Calculated properties

Task: estimate the PBEsol result for BaCdCu₂O₄ (space group I4̄2m).
Answer: net moment 0.00 μB/atom

Task: estimate the r2SCAN result for AlB₅Mn₄ (space group Pmmm).
Answer: net moment 0.00 μB/atom

Q: What does r2SCAN give for Fe3RuPd12 (space group P4/mmm)?
A: The net moment is 1.06 μB/atom.

Q: What does r²SCAN+rVV10 give for BiTiZr (space group I4/mmm)?
A: The net moment is 0.00 μB/atom.

Task: estimate the r2SCAN result for LaRh2Si2 (space group I4/mmm).
Answer: net moment 0.00 μB/atom

Task: estimate the r²SCAN+D4 result for promethium(III) iodide (space group P6₃/mmc) (remark: 4f moments left out).
Answer: net moment 0.00 μB/atom

Task: estimate the r2SCAN result for UAl3 (space group P63/mmc).
Answer: net moment 0.00 μB/atom

Q: What does r2SCAN give for AlCo₆Fe₅ (space group Immm)?
A: The net moment is 2.07 μB/atom.

Task: estimate the r2SCAN result for Rh3Nb4O14 (space group P42/mnm).
Answer: net moment 0.00 μB/atom

Task: estimate the r²SCAN+rVV10 result for GeO₉Si₂Sr₃ (space group C2/c).
Answer: net moment 0.00 μB/atom

Task: estimate the r2SCAN result for Ga₆La (space group I4/mmm).
Answer: net moment 0.00 μB/atom

Q: What does r2SCAN give for Zr6SiSb2 (space group P-6)?
A: The net moment is 0.00 μB/atom.

Q: What does r2SCAN give for NbRu₁₅Ti₁₆ (space group Fm3̄m)?
A: The net moment is 0.00 μB/atom.

Task: estimate the r²SCAN+rVV10 result for Cs₁₂O₃Te₂ (space group P2₁/m) (remark: the magnetic order is undecided).
Answer: net moment 0.08 μB/atom

Q: What does r2SCAN give for Hf₂N₅Ta₂ (space group C2/m)?
A: The net moment is 0.00 μB/atom.

Q: What does r2SCAN give for SiN2 (space group Pa-3)?
A: The net moment is 0.00 μB/atom.